{"compound": "hexagonal InCu3Sb", "space_group": "P-6m2, hexagonal", "method": "DFT (PBEsol)", "softest optical mode frequency at q = 0 (negative if unstable) [cm-1]": 15.81}
{"compound": "orthorhombic Be3HgS2Se2", "space_group": "Pmm2, orthorhombic", "method": "DFT (PBEsol)", "softest optical mode frequency at q = 0 (negative if unstable) [cm-1]": 32.58, "orientationally averaged electronic relative permittivity εr,∞": 7.028, "n_avg (long-wavelength limit, mean over directions)": 2.651}